Computed values

polar orthorhombic (Pca21) ZrO2 with Al on 6.25% of the cation sites and compensating vacancies on 1.56% of the O sites, (111) film at -1% biaxial strain, one quasi-random Zr30Al2O63 cell, uniform polarization reversal with the polar and spacer layers swapping roles
functional: r2SCAN+rVV10
remark: not checked against measurements; the polar phase is strongly distorted
ferroelectric switching barrier: 19.6 meV per formula unit
relative energy of the reversed state (initial state = 0, dopants not redistributed): 16.8 meV per formula unit
P_s = ΔP/2 along the c axis: 38.3 μC cm⁻²
spontaneous polarisation normal to the film surface, P_s,⊥: 22.7 μC cm⁻²

B-substituted wurtzite GaN (16.7% cation-site substitution), ε = +2% (biaxial), (0001) film, Ga40B8N48 SQS supercell, collective wurtzite-to-wurtzite inversion via the layered-hexagonal geometry
functional: HSE06 on r2SCAN+rVV10 geometries
remark: not checked against measurements
ferroelectric switching barrier: 376.4 meV per formula unit

ZrO2:Mg (Pca2₁, 3.12% cation-site substitution, 1.56% of O sites vacant for charge balance), ε = -3% (biaxial), (001) film, Zr31MgO63 SQS supercell, uniform P reversal along the tetragonal-mediated path
functional: DFT (LDA)
remark: not checked against measurements
ferroelectric switching barrier: 26.2 meV per formula unit
relative energy of the reversed state (initial state = 0, dopants not redistributed): 10.7 meV per formula unit
P_s = ΔP/2 along the c axis: 59.1 μC cm⁻²

Hf0.5Zr0.5O2:Al (Pca2₁, 6.25% cation-site substitution, 1.56% of O sites vacant for charge balance), (111) film with ε_xx = ε_yy = +1% in the film plane, one Hf15Zr15Al2O63 SQS supercell, homogeneous reversal, former spacer layers carrying the polarization afterwards and former polar layers acting as spacers
functional: DFT-r2SCAN
remark: not checked against measurements; another path to the same state is lower
ferroelectric switching barrier: 43.4 meV per formula unit

Lu-substituted wurtzite GaN (4.17% cation-site substitution), stress-free, single Ga46Lu2N48 special quasirandom structure, lowest-barrier path found without constraints for polarization reversal in 48 formula units
functional: DFT-PBEsol
remark: not checked against measurements
ferroelectric switching barrier: 107.6 meV per formula unit

Y-substituted wurtzite Al0.83Sc0.17N (2.08% cation-site substitution), stress-free, single Al39Sc8YN48 special quasirandom structure, lowest-barrier path found without constraints for polarization reversal in 48 formula units
functional: DFT-r2SCAN
remark: not checked against measurements
ferroelectric switching barrier: 73.9 meV per formula unit

w-AlN with 8.33% Y on the cation sublattice, ordered as complete columns parallel to c, zero stress, Al44Y4N48 supercell, lowest-energy unconstrained polarization switching path found for 48 formula units
functional: DFT-r2SCAN
remark: not checked against measurements
ferroelectric switching barrier: 78.5 meV per formula unit

Gd-substituted wurtzite AlN (8.33% cation-site substitution), ε = -1% (biaxial), (0001) film, Al44Gd4N48 SQS supercell, collective wurtzite-to-wurtzite inversion via the layered-hexagonal geometry
functional: r2SCAN+rVV10
remark: not checked against measurements
ferroelectric switching barrier: 500.6 meV per formula unit
relative energy of the reversed state (initial state = 0, dopants not redistributed): 0.8 meV per formula unit

Lu-substituted wurtzite Al0.75Sc0.25N (2.08% cation-site substitution), zero stress, one Al35Sc12LuN48 SQS supercell, coherent switching path through the planar layered-hexagonal structure
functional: DFT (LDA)
remark: not checked against measurements
ferroelectric switching barrier: 80.9 meV per formula unit
relative energy of the reversed state (initial state = 0, dopants not redistributed): 7.0 meV per formula unit
P_s = ΔP/2 along the c axis: 115.7 μC cm⁻²

Hf0.5Zr0.5O2:Mg (Pca2₁, 3.12% cation-site substitution, 1.56% of O sites vacant for charge balance), (111) film with ε_xx = ε_yy = -2% in the film plane, one Zr16Hf15MgO63 SQS supercell, homogeneous reversal, former spacer layers carrying the polarization afterwards and former polar layers acting as spacers
functional: DFT-PBEsol
remark: not checked against measurements
ferroelectric switching barrier: 45.6 meV per formula unit
relative energy of the reversed state (initial state = 0, dopants not redistributed): 26.2 meV per formula unit
P_s = ΔP/2 along the c axis: 53.2 μC cm⁻²

polar orthorhombic (Pca2_1) ZrO2, Ca on 3.12% of cation sites, compensating O vacancies on 1.56% of O sites, uncompensated O vacancies on 1.56% of O sites, zero stress, single Zr31CaO62 SQS, homogeneous polarization switching via the tetragonal phase
functional: HSE06 on r2SCAN+rVV10 geometries
remark: not checked against measurements
ferroelectric switching barrier: 36.2 meV per formula unit

cation-codoped polar orthorhombic HfO2 containing La (12.5% of cation sites) and Mo (6.25% of cation sites), at zero stress, one Hf26La4Mo2O64 SQS realization, spatially uniform switching, roles of polar and spacer layers exchanged
functional: r2SCAN+rVV10
remark: not checked against measurements
ferroelectric switching barrier: 25.2 meV per formula unit
relative energy of the reversed state (initial state = 0, dopants not redistributed): 17.0 meV per formula unit
P_s = ΔP/2 along the c axis: 43.9 μC cm⁻²

La-substituted wurtzite AlN (8.33% cation-site substitution), ε = -3% (biaxial), (0001) film, Al44La4N48 SQS supercell, collective wurtzite-to-wurtzite inversion via the layered-hexagonal geometry
functional: r2SCAN+rVV10
remark: not checked against measurements
ferroelectric switching barrier: 581.7 meV per formula unit
relative energy of the reversed state (initial state = 0, dopants not redistributed): 0.3 meV per formula unit
P_s = ΔP/2 along the c axis: 141.9 μC cm⁻²

polar orthorhombic (Pca21) HfO2 with Ce on 6.25% of the cation sites, film orientation (001), biaxial strain -1%, one Hf30Ce2O64 SQS, switching path: uniform, via Pbcm, oxygen through the cation planes
functional: DFT-PBEsol
remark: not checked against measurements
ferroelectric switching barrier: 157.1 meV per formula unit
relative energy of the reversed state (initial state = 0, dopants not redistributed): -0.2 meV per formula unit
P_s = ΔP/2 along the c axis: 69.0 μC cm⁻²

Y-substituted wurtzite AlN (16.7% cation-site substitution), ε = -1% (biaxial), (0001) film, Al40Y8N48 SQS supercell, collective wurtzite-to-wurtzite inversion via the layered-hexagonal geometry
functional: DFT (LDA)
remark: not checked against measurements
ferroelectric switching barrier: 434.9 meV per formula unit
relative energy of the reversed state (initial state = 0, dopants not redistributed): 5.9 meV per formula unit

wurtzite GaN with Ca on 8.33% of the cation sites and Ge on 8.33% of the cation sites, stress-free, one quasi-random Ga40Ca4Ge4N48 cell, uniform polarization reversal through the layered hexagonal structure
functional: DFT-PBEsol
remark: not checked against measurements
ferroelectric switching barrier: 394.6 meV per formula unit
relative energy of the reversed state (initial state = 0, dopants not redistributed): 2.8 meV per formula unit
P_s = ΔP/2 along the c axis: 130.4 μC cm⁻²